Q: What does r²SCAN give for Fe2GeS4 (No. 82)?
A: The formation energy from the elements is -0.49 eV/atom.